{"compound": "antiperovskite Ba3SnO", "space_group": "Pm-3m", "system": "S substituting for Sn, 1 in 7", "method": "DFT (r2SCAN)", "unit cell dimension a [angstrom]": 5.442, "mean distance between the dopant and its 12 nearest neighbours [angstrom]": 3.897, "volumetric strain based on volume per atom [%]": -1.439}
{"compound": "NbWSe3Te", "space_group": "P3m1", "system": "Br substituting for Te (site 2 of 2), 1 in 6", "method": "r2SCAN+rVV10", "unit cell dimension a [angstrom]": 3.426, "cell length c [angstrom]": 26.32, "mean distance between the dopant and its 3 nearest neighbours [angstrom]": 2.641, "volumetric strain based on volume per atom [%]": -1.614}
{"compound": "SrCuTaS4", "space_group": "P2_1/m", "method": "DFT-PBEsol", "unit cell dimension a [angstrom]": 5.614, "unit-cell edge length b [angstrom]": 8.341, "cell length c [angstrom]": 7.591}
{"compound": "LiZn2GaS4", "space_group": "I-42m", "method": "DFT (r2SCAN)", "unit cell dimension a [angstrom]": 5.456, "cell length c [angstrom]": 10.57}
{"compound": "Pd2Au5Ag", "space_group": "Pbam", "system": "Cu on the Ag site (Cu_{Ag}), 1-in-4 replacement", "method": "DFT (r2SCAN)", "unit cell dimension a [angstrom]": 5.731, "unit-cell edge length b [angstrom]": 11.47, "cell length c [angstrom]": 4.046, "mean distance between the dopant and its 12 nearest neighbours [angstrom]": 2.821, "volumetric strain based on volume per atom [%]": -0.897}
{"compound": "La4CoCl5", "space_group": "C2/m", "method": "DFT (r2SCAN)", "unit cell dimension a [angstrom]": 17.48, "unit-cell edge length b [angstrom]": 4.465, "cell length c [angstrom]": 8.544, "mass density [g/cc]": 4.273, "average nearest-neighbor distance [angstrom]": 2.756, "cell angle beta (conventional cell) [degrees]": 112.6}
{"compound": "A15 Ti3Pt", "method": "DFT (r2SCAN)", "unit cell dimension a [angstrom]": 5.022, "mass density [g/cc]": 8.878, "average nearest-neighbor distance [angstrom]": 2.585, "mean separation ⟨d⟩ between titanium and its 14 closest neighbors [angstrom]": 2.918, "observed": "a = 5.033 Å (A15)"}
{"compound": "KLi2Sb", "space_group": "R3m", "method": "DFT-PBEsol", "unit cell dimension a [angstrom]": 4.762, "cell length c [angstrom]": 18.16}
{"compound": "TiRu3RhAl3", "space_group": "P4mm", "system": "Mn substituting for Ti, 1 in 4", "method": "DFT (r2SCAN)", "unit cell dimension a [angstrom]": 3.004, "cell length c [angstrom]": 11.99, "mean distance between the dopant and its 14 nearest neighbours [angstrom]": 2.792, "volumetric strain based on volume per atom [%]": -0.489}
{"compound": "L10 VIr", "system": "Si on the Ir site (Si_{Ir}), 1-in-16 replacement", "method": "DFT (r2SCAN)", "unit cell dimension a [angstrom]": 2.715, "cell length c [angstrom]": 3.686, "mean distance between the dopant and its 12 nearest neighbours [angstrom]": 2.695, "volumetric strain based on volume per atom [%]": -0.379}
{"compound": "Ca2Mg3Ga", "space_group": "R-3m", "method": "DFT (r2SCAN)", "unit cell dimension a [angstrom]": 6.009, "cell length c [angstrom]": 14.80}
{"compound": "C14 TiCr2", "space_group": "P6_3/mmc", "system": "Pd on the Cr site (Pd_{Cr}) (6-fold site), 1-in-24 replacement", "method": "DFT (r2SCAN)", "unit cell dimension a [angstrom]": 4.812, "cell length c [angstrom]": 7.988, "mean distance between the dopant and its 6 nearest neighbours [angstrom]": 2.507, "volumetric strain based on volume per atom [%]": 0.830}